Simulation summary

Formula, Space group, Case, Theory, Result
Bi2AsSb3Se4Te5, -, "sheet, -1.2% uniaxial strain along a shortest lattice vector", LDA, lattice parameter a 4.041 Å; b 21.39 Å; average nearest-neighbor distance 2.867 Å; thickness d from the bottommost to the topmost atom 7.120 Å; minimum first-shell distance around Se 2.765 Å; d_max from Se to its first coordination shell 3.060 Å
CuHfTiBi3, "Pmm2, no. 25", -, PET-OMat-S (machine-learned potential), arithmetic mean of the Voigt and Reuss shear moduli 34.27 GPa; VRH Young's modulus 88.94 GPa; isotropic Poisson ratio (VRH) 0.298; longitudinal wave speed c_L in a polycrystal 3.279 km/s; isotropic aggregate V_S 1.760 km/s; θ_D from elastic constants 205.9 K